{"formula": "Li2SnBr6", "sg": "P-31m, trigonal", "xc": "RS-DDH", "computed bandgap [eV]": 3.5}
{"formula": "Pb3CdSe4", "sg": "P4/mmm, tetragonal", "case": "ε_[110] = -1.5%, uniaxial", "xc": "PBEsol", "computed bandgap [eV]": 0.0}
{"formula": "ZrNiAuSi2", "sg": "I-4m2, tetragonal", "xc": "TM", "computed bandgap [eV]": 0.0}
{"formula": "Ca2MgAuN", "sg": "P4/mmm, tetragonal", "xc": "AM05", "computed bandgap [eV]": 0.0}
{"formula": "LaSeBr", "sg": "Pnma, orthorhombic", "xc": "LDA", "computed bandgap [eV]": 1.4}
{"formula": "HgI2", "sg": "R-3m, rhombohedral", "xc": "GW (G₀W₀@r2SCAN)", "computed bandgap [eV]": 2.1, "measured": "HgI2 (red tetragonal, P42/nmc): band gap = 2.1 eV (300 K)"}
{"formula": "VFe", "sg": "P4/mmm, tetragonal", "xc": "PBEsol", "computed bandgap [eV]": 0.0}
{"formula": "Fe2InSe2", "sg": "I4/mmm, tetragonal", "xc": "PBEsol+DMFT", "computed bandgap [eV]": 0.0}
{"formula": "NpPd2Si2", "sg": "I4/mmm, tetragonal", "xc": "rMS-RPBEl", "computed bandgap [eV]": 0.0}
{"formula": "MgCd2Y3Au2Ag", "sg": "Ama2, orthorhombic", "xc": "HISS", "computed bandgap [eV]": 0.0}
{"formula": "Pd10Au2In3Bi", "sg": "Pmmm", "xc": "HSE06", "computed bandgap [eV]": 0.0}
{"formula": "SrNiPdSn", "sg": "P-6m2, hexagonal", "xc": "HSE06", "computed bandgap [eV]": 0.0}
{"formula": "Pt6SiSb", "sg": "P4/mmm, tetragonal", "xc": "HSE06", "computed bandgap [eV]": 0.0}
{"formula": "Pb7SnS6Se2", "sg": "C2/m, monoclinic", "xc": "HSE06", "computed bandgap [eV]": 0.7}
{"formula": "NbS2H", "sg": "R3m, rhombohedral", "xc": "r2SCAN", "computed bandgap [eV]": 1.9}
{"formula": "CdB2O4", "sg": "I4/m, tetragonal", "xc": "GW (G₀W₀@r2SCAN)", "computed bandgap [eV]": 5.0}